First-principles data

1. monoclinic HfO2 (P21/c), interstitial Co, in its lowest form at each charge: DD-r²SCAN (remark: the supercell may bias an open shell's anisotropy; not checked against measurements) lowest principal value of the force dipole tensor at defect charge q = +2, Fermi level at the top of the valence band (positive when it dilates the crystal) -0.1 eV, intermediate principal double-force moment of the defect (elastic dipole, positive = expansive), charge +2, Fermi level at the top of the valence band 7.5 eV, largest principal value of the elastic dipole tensor in charge state +2 with the Fermi level at the VBM (positive for lattice expansion) 13.1 eV
2. 4H-CSi (P6₃mc, #186), Be_C, energetically preferred configuration in each charge state: HSE06 hybrid DFT (remark: the same atoms are lower as another defect; not checked against measurements) lowest principal value of the force dipole tensor at defect charge q = -2, Fermi level at the top of the valence band (positive when it dilates the crystal) 13.1 eV, intermediate principal double-force moment of the defect (elastic dipole, positive = expansive), charge -2, Fermi level at the top of the valence band 13.1 eV, largest principal value of the elastic dipole tensor in charge state -2 with the Fermi level at the VBM (positive for lattice expansion) 20.8 eV